DFT results

When B2 MgAg (+3% isotropic strain within the (001) plane) is calculated with GGA-PBE, the mean density of states in a window of roughly ±0.2 eV centred on EF is 0.293 states/eV per atom, the ⟨vF⟩ is 12.48 10⁵ m/s, the elastic strain energy is 7.161 meV/atom and the ⟨σ∥⟩ (tension positive) is 2.454 GPa.